a tunnelling model on r²SCAN (VASP, relaxed) gives B_Si at the a-Ti0.50Si0.50/Si contact (plane 4, site 1, 4 Si neighbours, sample 6) a common logarithm of the specific contact resistance ρ_c in Ω·cm² of -9.30.
a tunnelling model on HSE06 with spin–orbit coupling gives As for Si in plane 1 (site 4, with 3 Ti and 3 Si as neighbours) at a contact of amorphous Ti0.50Si0.50 on Si, wide sample 1 a common logarithm of the specific contact resistance ρ_c in Ω·cm² of -9.29.
a tunnelling model on r²SCAN (VASP, relaxed) gives In substituting for Si in the amorphous Ti0.50(Si,Ge)0.50 film of a contact to Si0.5Ge0.5 (sample 4, site 8, 6 Ti and 2 Si neighbors) a common logarithm of the specific contact resistance ρ_c in Ω·cm² of -9.03.
a tunnelling model on HSE06 with spin–orbit coupling gives C for Si in plane 1 (site 1, with 1 Ti and 4 Si as neighbours) at a contact of amorphous Ti0.50Si0.50 on Si, wide sample 10 a common logarithm of the specific contact resistance ρ_c in Ω·cm² of -8.92.
a tunnelling model on r²SCAN (VASP, relaxed) gives the Ga dopant occupying Si site 1 in layer 2 of an amorphous Ti0.62(Si,Ge)0.38 contact to Si0.5Ge0.5 (1 Ge and 3 Si nearest neighbors, sample 3) a common logarithm of the specific contact resistance ρ_c in Ω·cm² of -9.15.
a tunnelling model on r²SCAN (VASP, relaxed) gives sample 4 of the a-Ti0.50(Si,Ge)0.50/Si0.5Ge0.5 contact stack with P in place of Ge in the film (site 6, coordination shell of 7 Ti, 1 Ge and 1 Si) a common logarithm of the specific contact resistance ρ_c in Ω·cm² of -8.93.
a tunnelling model on r²SCAN (VASP, relaxed, force limit: 0.01, spin orbit: False) predicts that In_Si at the a-Ti0.33Si0.67/Si contact (plane 2, site 4, 4 Si neighbours, sample 3) has a common logarithm of the specific contact resistance ρ_c in Ω·cm² of -9.27.
a tunnelling model on r²SCAN (our DFT code, unrelaxed) gives Ga for Si in plane 2 (site 1, with 1 Ti and 4 Si as neighbours) at a contact of amorphous Ti0.50Si0.50 on Si, wide sample 1 a common logarithm of the specific contact resistance ρ_c in Ω·cm² of -8.68.
a tunnelling model on r²SCAN (VASP, relaxed, force limit: 0.01) gives Al_Si at the a-Ti0.50Si0.50/Si contact (plane 4, site 1, 4 Si neighbours, sample 11) a common logarithm of the specific contact resistance ρ_c in Ω·cm² of -9.27.
a tunnelling model on r²SCAN (our DFT code, unrelaxed) predicts that S_Si at the a-Ti0.50Si0.50/Si contact (plane 5, site 4, 4 Si neighbours, sample 1) has a common logarithm of the specific contact resistance ρ_c in Ω·cm² of -9.50.
a tunnelling model on r²SCAN (VASP, relaxed) gives sample 4 of the a-Ti0.33(Si,Ge)0.67/Si0.5Ge0.5 contact stack with Sn in place of Ge in the film (site 4, coordination shell of 2 Ti, 3 Ge and 1 Si) a common logarithm of the specific contact resistance ρ_c in Ω·cm² of -9.17.